Simulation summary

We ran transition-state theory on r²SCAN+rVV10 on the reaction Ti(NMe2)4 → C8H23N4Ti* + H* (by C-H scission; Ti(NMe2)4 = tetrakis(dimethylamido)titanium) at a full inhibitor layer of aniline (bound by aniline → C6H6N* + ½ H2; 1.9 per nm²) on bare (0001) face of ruthenium (1.57 nm² cell, gas at 10 Pa) (remark: not checked against measurements; assumes that the H is carried off; with estimated vibrations) and found that its common logarithm of the net per-site reaction rate in s⁻¹ at 150 °C, competition from other reactions ignored is -1.5, its common logarithm of the net per-site reaction rate in s⁻¹ at 250 °C, competition from other reactions ignored is -2.5 and its common logarithm of the net per-site reaction rate in s⁻¹ at 350 °C, competition from other reactions ignored is -3.2.
We ran rev-vdW-DF2 on the reaction SiH(CH3)3* → SiH(CH3)2* + CH3* on Co(0001) (remark: this method missed its lab check; it probably has a faster way to split) and found that its transition-state energy relative to the adsorbed reactant is 1.27 eV and its transition-state level on the energy profile, with the gas-phase reactant as zero is 0.88 eV.
When the reaction CH3CH2C* → CH3CHC* + H* on Al-terminated γ-TiAl(110) is calculated with rev-vdW-DF2, the C–H distance in the transition state, breaking bond is 1.53 Å, the abs(ν_imag) at the TS, rigid slab is 996 cm-1, the net QTAIM charge on the adsorbate in the transition state is -2.07 e and the ΔZPE‡ (forward) is -0.16 eV.
When the reaction Hf(NMe2)4 → C8H23HfN4* + H* (by C-H scission; Hf(NMe2)4 = tetrakis(dimethylamido)hafnium) on clean NiAl (110) facet (0.92 nm² cell, gas at 10 Pa) is calculated with transition-state theory on optB88-vdW//r²SCAN+rVV10 (remark: r2SCAN+rVV10 missed its lab check on sticking probabilities; crowded by its periodic images; with estimated vibrations), the Arrhenius activation energy referenced to the adsorbed state at 250 °C is 0.98 eV, the log10 k_fwd (k_fwd in s⁻¹, adsorbed reactant) at 250 °C is 3.5, the lg(k_rev/s⁻¹), T = 250 °C is 7.9 and the log10 of the reactive sticking probability at 250 °C is 0.0.
When wurtzite AlN with 16.7% B on the cation sublattice ((0001) film at 0% biaxial strain, one quasi-random Al40B8N48 cell, uniform polarization reversal through the layered hexagonal structure) is calculated with HSE06 on r²SCAN+rVV10 geometries (remark: not checked against measurements), the ΔE_sw (switching barrier) is 360.9 meV per formula unit.
When the reaction Se-Se + HF → Se-F + H-Se of one molecule with one Se-Se bond in GeSe2 in the amorphous state (at one 2.41 Å bond picked for a low transition state and for a low product, with the attacked Se bonded to 1 Ge and 1 Se, and the leaving Se to 1 Ge and 1 Se at an angle of 86° to the bond, with the molecule beside it, before it reacts) is calculated with r²SCAN+rVV10 (remark: a learned potential made the glass), the separation between the attacked Se and the departing Se is 2.38 Å, the Se(attacked)–F(molecule) distance is 3.90 Å, the interatomic distance between the reacting molecule's F and the migrating H is 0.94 Å and the distance between the leaving-group selenium and the transferring hydrogen is 4.24 Å.
We ran r²SCAN+rVV10//rev-vdW-DF2 on gaseous Zn2Cl4 in the saturated vapor over solid ZnCl2 (layered structure, space group P42/nmc, 2 formula units per primitive cell) (remark: the same calculation in rev-vdW-DF2 missed its lab check on differences between like compounds; melting and decomposition are ignored) and found that its equilibrium mole fraction at the temperature corresponding to a vapor pressure of 1 mmHg is 0.013.
We ran LAK ΔSCF on r²SCAN geometries on an O atom (neighbours Zn at 2.02 Å (which has 4 O), In at 2.20 Å (6 O), In at 2.23 Å (5 O), In at 2.31 Å (6 O); 2.59 Å from the defect) at an O vacancy holding one H (charge -1; as H on metal; the missing O was bonded to 2 In and 2 Zn; nearest metals In at 2.0 Å, Zn at 2.0 Å, In at 2.5 Å, Zn at 2.8 Å and Ga at 3.6 Å) in InGaZnO4 in the amorphous state (remark: not checked against measurements; a learned potential made the glass; it may ionize in a larger cell; metals trap two of the electrons, and in HSE06 such forms are almost never as stable as charge +1; without the cell's charged background, about 0.2 eV higher per unit of positive charge) and found that its O 1s XPS binding energy shift vs. the mean over O atoms in the defect-free film is -0.24 eV.